Computed values

initially unpassivated, dimerized silicon (100) in the buckled p(2×2) structure, after adsorbing 1.7 fluorine atoms per nm², 1.18 nm² supercell
functional: r2SCAN+rVV10
number of broken back bonds in the cell: 0.0

Br-covered Cu(111) at a coverage of 4.6 Br atoms/nm², starting from the clean surface, 0.66 nm² supercell
functional: r2SCAN+rVV10
number of broken back bonds in the cell: 0.0

initially bare anatase TiO2(101), after replacing 3.4 O per nm² by S, 1.16 nm² supercell
functional: r2SCAN+rVV10
number of broken back bonds in the cell: 0.0

O-covered Al(110) at a coverage of 1.1 O atoms/nm², starting from the clean surface, 0.90 nm² supercell
functional: r2SCAN+rVV10
number of broken back bonds in the cell: 0.0

initially bare monoclinic HfO2(-111), after replacing 6.9 O per nm² by 2 Cl each, 1.31 nm² cell
functional: r2SCAN+rVV10
remark: a rebuilt layer, which a real surface needn't reach
number of broken back bonds in the cell: 3

bromine-modified α-Al$_2$O$_3$(0001) (5.1 O/nm² of the bare surface replaced, each by 2 Br), 1.37 nm² supercell
functional: r2SCAN+rVV10
remark: a rebuilt layer, which a real surface needn't reach
number of broken back bonds in the cell: 4

rearranged bare (0001) surface of β-Si$_3$N$_4$ after chlorine replaces 4.0 nitrogen atoms per square nanometer in a ratio of 3 Cl to one N, 1.50 nm² supercell
functional: r2SCAN+rVV10
remark: a rebuilt layer, which a real surface needn't reach
number of broken back bonds in the cell: 5